| Compound | Symmetry | Case | Theory | Remark | Result |
|---|---|---|---|---|---|
| the reaction SiH* → H* + Si* on Si-terminated PtSi(011) (axes b < a < c) | - | - | harmonic transition-state theory on optB88-vdW//rev-vdW-DF2 | the same calculation in rev-vdW-DF2 missed its lab check on barriers | log10 of the forward rate constant in s⁻¹ (200 °C) 8.8; log10 of the forward rate constant in s⁻¹ (300 °C) 9.6; log10 of the forward rate constant in s⁻¹ (400 °C) 10.1; log10 of the backward rate constant in s⁻¹ (300 °C, per site at unit coverages) 6.8 |
| amorphous oxide with a metal composition of In:Ga:Zn = 10:1:1 | - | In atom (bonded to 6 O; 3.23 Å from the defect) at an O vacancy holding one H (charge -1; as H on metal; the missing O was bonded to 3 In and 1 Zn; nearest metals In at 1.7 Å, In at 2.0 Å, In at 2.3 Å, In at 3.5 Å and In at 3.9 Å) | r2SCAN | such values missed their lab check, which had only other elements; a learned potential made the glass; it may ionize in a larger cell; metals trap two of the electrons, and in HSE06 such forms are almost never as stable as charge +1 | quadrupole coupling C_Q of ¹¹⁵In -182 MHz; field-gradient asymmetry η 0.30 |
| (100) facet of δ-ZnCl2 | - | reaction Zn(TMEDA)* + 2 Cl* → Zn vacancy + ZnCl2(TMEDA)(g) (TMEDA = tetramethylethylenediamine) at a top Zn atom (originally bonded to 4 Cl), 1.82 nm² cell | r²SCAN+rVV10 | not checked against measurements | desorption energy of the etch product 1.70 eV |
| ordered Hf0.5Zr0.5O2 | Pc | hydrogen at an interstitial site complexed with interstitial oxygen, polar orthorhombic phase, Hf and Zr in alternate (001) planes, charge -1, at a 3-fold site of O, C1 symmetry | RPBE at r²SCAN's lattice | further local modes may be missing | distance H···O (to the nearest acceptor that the defect's H faces) 1.574 Å; bond length O-H (at the defect) 0.996 Å |
| gaseous NiO2⁺ | - | doublet, cation of: nickel dioxide | B2GP-PLYP-D3(BJ)//ωB97X-D3(BJ) | - | electronic energy of the sextet relative to the doublet 1.05 eV |
| 4H-silicon carbide | P6_3mc | platinum at an interstitial site, net spin 1 μB at charge +1 and 0 μB at charge 0 | r2SCAN | such barriers missed their lab check, and real ones can be far lower | classical capture barrier from the configuration-coordinate curves (electron capture at charge +1) 0.81 eV; Marcus capture barrier (electron capture at charge +1) 1.09 eV; classical capture barrier from the configuration-coordinate curves (hole capture at charge 0) 0.17 eV; Marcus capture barrier (hole capture at charge 0) 0.03 eV |
| wurtzite Al0.75Sc0.25N:Si with 12.5% cation-site substitution and 4.17% of cation sites vacant for charge compensation | - | stress-free, one quasi-random Al28Sc12Si6N48 cell | r2SCAN | not checked against measurements | lattice constant a 3.227 Å; lattice constant c 4.928 Å |
| the reaction Al(CH3CH(CH2)CH3)(EtCp)* → Al(CH3CH(CH2)CH3)* + (EtCp)* on Al/Co-terminated CoAl(110) | - | - | harmonic transition-state theory on rev-vdW-DF2 | this method missed its lab check on barriers; the program warned about an electronic state | log10 of the forward rate constant in s⁻¹ (200 °C) 8.2; log10 of the forward rate constant in s⁻¹ (300 °C) 9.1; log10 of the forward rate constant in s⁻¹ (400 °C) 9.8 |
| α-cristobalite SiO2(101) with 4.9 single silanols per nm² | - | N atom (in C6H15HfN2; bonded to 2 C and Hf) of the adsorbed product of the step O-Hf(NEtMe)3* → O-Hf(NEtMe)(NMeCHMe)* + HNEtMe (earlier: Hf(NEtMe)4 binds at O-H and loses NEtMe as HNEtMe), coverage 0.61 per nm² | PBEsol ΔSCF on r²SCAN+rVV10 geometries | its lab check passed, but had no case like this; the product may have lower forms | core-level N 1s binding energy (from the vacuum level of the adsorbate-free surface, calibrated to one measured line) 402.74 eV |
| (Ba + F)-doped rutile TiO2 (16-f.u. cell, 1 Ti replaced with Ba, 2 O replaced with F) | - | lowest arrangement found, stress-free, space group P1, the ideal rutile cell's axes a ≤ b | LDA | not checked against measurements; the rutile cell is partly reconstructed; the rutile cell can't hold a distortion that may lower it; the cell is polar, so this may be a frozen ferroelectric's response; undoped rutile TiO2 comes out much too soft; includes local shifts around the defects | ionic polarization from formal charges 12.5 μC/cm² |
| Y3ReB7 | Cmcm | r2SCAN structure, axes a < c < b | r²SCAN + Boltzmann transport with a constant mean free path | this method missed its lab check; the mean Hall coefficient's sign depends on the scattering that is assumed; the bands' parts of the mean Hall coefficient nearly cancel, so unequal scattering could change even its sign | ordinary weak-field Hall coefficient at 295 K (negative if electron-like) (field along a) -5.48 ×10⁻¹⁰ m³/C; ordinary weak-field Hall coefficient at 295 K (negative if electron-like) (field along b) 5.35 ×10⁻¹⁰ m³/C; ordinary weak-field Hall coefficient at 295 K (negative if electron-like) (field along c) 6.79 ×10⁻¹⁰ m³/C; ordinary weak-field Hall coefficient at 295 K (negative if electron-like) (averaged over directions) 2.22 ×10⁻¹⁰ m³/C |
| zinc-blende aluminum phosphide | - | zirconium atom occupying an aluminum lattice site, charge +1, no free-carrier scattering | PBEsol (partly with r²SCAN force constants) + T-matrix and Boltzmann transport | the same calculation in r2SCAN missed its lab check on dopants that give free carriers; the defect's scattering is probably a little low; from a small supercell, whose images affect the defect strongly | lattice thermal conductivity at 300 K (1e17 defects/cm³) 82.1 W/(m K); lattice thermal conductivity at 300 K (1e18 defects/cm³) 78.1 W/(m K); lattice thermal conductivity at 300 K (1e19 defects/cm³) 62.8 W/(m K); lattice thermal conductivity at 300 K (1e20 defects/cm³) 35.9 W/(m K); lattice thermal conductivity at 300 K (1e21 defects/cm³) 13.2 W/(m K) |
| reaction MoI2* + H* → MoI* + HI* on Si-terminated Mo3Si(110) | - | - | r²SCAN+rVV10//rev-vdW-DF2 | the same calculation in rev-vdW-DF2 missed its lab check; probably too high; only an estimate, as no saddle converged | activation barrier from the separately adsorbed reactants 1.85 eV |
| bare Si(100), with buckled dimers (p(2×2)) | - | C atom (bonded to 3 H and N; one of 2 alike) of intact adsorbed SiH3(NMe2), coverage 0.85 per nm² | r²SCAN+rVV10 | at best metastable, as a reacted form is lower | bond length C-H 1.09 Å; bond length C-N 1.49 Å; height above the adsorbate-free surface's top heavy atom 2.3 Å |
| the gas-phase reaction Zr(NH2)2(NMe2)2 → Zr(NH2)2(NMe2) + NMe2 | - | - | ωB97M(2)//PBE0-D3(BJ) | not checked against measurements | bond dissociation enthalpy at 298 K 366.7 kJ/mol |
| step in which surface-bound Al(N(CH3)2)3 and TiI4 react to leave Al(N(CH3)2)3I and TiI3 bound to the aluminum-terminated (110) face of gamma-TiAl | - | - | rev-vdW-DF2 | this method puts whole depositions too far uphill; an adsorbed state has a lower form, perhaps behind a barrier | reaction energy (each species adsorbed separately) -1.31 eV |
| gaseous WCl2(OH) | - | name: dichloro(hydroxo)tungsten | ωB97X-D3(BJ) | - | W-Cl distance (center to ligand) 2.269 Å; W-O distance 1.879 Å; Cl-W-Cl angle 123 degrees; Cl-W-O angle 118 degrees |
| gas-phase abstraction Si(CH3)3(N(CH3)2) + CH3 → Si(CH3)3(N(CH2)(CH3)) + CH4 | - | - | ωB97M-V//ωB97X-D3(BJ) | this method missed its lab check on activation energies | activation enthalpy at 298 K (from separated reactants, doublet path) 33.4 kJ/mol |
| amorphous Si3N4 functionalized with NH2 (4.3/nm²) and NH (4.3/nm²) | - | etch step (*N)3Si(NH2) + HF(g) + H2O(g) → (*N)2SiF(NH2) + *NH + H2O(g) (HF breaking the Si-N back bond, with H2O as the proton's relay), at the Si that starts bonded to N at 1.73, N at 1.73, N at 1.79 and N at 1.79 Å, whose 1.79 Å bond breaks, 1.16 nm² cell | rev-vdW-DF2//r²SCAN+rVV10 | not checked against measurements; a better way to the gas may need less; its edge-sharing tetrahedra may be unusually reactive; one patch of a glass that a learned potential made; one site of one small amorphous model; the surface is metastable, as it has a lower form | desorption energy of the gaseous product 0.51 eV |
| amorphous ternary oxide containing indium and zinc in a mole ratio of 1 to 1 | - | 36 In atoms, defect-free, quenched sample 2 | r2SCAN | not checked against measurements; a learned potential made the glass | mean initial-state In 1s binding-energy shift (of the 17 bonded to 5 O, relative to the mean of all) 0.12 eV; mean initial-state In 1s binding-energy shift (of the 17 bonded to 6 O, relative to the mean of all) -0.14 eV |
| Mo(110)-(2×1) with 0.5 ML of O in threefold hollow sites | - | C atom (in C6H8Ru; bonded to H, 2 C and Ru; one of 4 alike) of reacted (benzene)(1,3-cyclohexadiene)ruthenium (split into C6H8Ru (on Mo and O) and C6H6 (with no bond to the surface)), coverage 0.89 per nm² | r²SCAN+rVV10 | other products may be lower | bond length C-H 1.08 Å; bond length C-C 1.42 Å; bond length C-Ru 2.17 Å; height above the adsorbate-free surface's top heavy atom 2.3 Å |
| surface reaction CH3C_ads → CH2C_ads + H_ads on single-crystal Ru(0001) | - | - | optB88-vdW//rev-vdW-DF2 | the same calculation in rev-vdW-DF2 missed its lab check | activation barrier from the adsorbed reactant 0.56 eV |
| a-InGaZnO4 | - | Ga atom (neighbours O at 1.82, 1.82, 1.86 and 1.87 Å; nearest metal Zn at 3.05 Å; 2.47 Å from the defect) at interstitial H (charge +1; as a hydroxyl; nearest metals Ga at 2.5 Å, Zn at 2.5 Å, Zn at 2.5 Å, Zn at 2.6 Å and Ga at 3.0 Å) | HSE06 on r²SCAN geometries | such values missed their lab check; a learned potential made the glass | quadrupole coupling C_Q of ⁷¹Ga -18.5 MHz; field-gradient asymmetry η 0.07 |
| clean monoclinic HfO2(001) surface | - | surface Hf atom (bonded to 4 O, and to Cl of the adsorbate; 0.8 Å below the adsorbate-free surface's top heavy atom) beside reacted HCl (split into Cl (on Hf) and H (on O)), coverage 0.95 per nm² | PBEsol ΔSCF on r²SCAN+rVV10 geometries | its lab check passed, but had no case like this; the surface is metastable, as it has a lower form; its calibration, in a metal, may not carry over; other products may be lower; less sure for a transition metal in a compound | core-level Hf 4f7/2 binding energy (from the vacuum level of the adsorbate-free surface, calibrated to one measured line) 21.74 eV |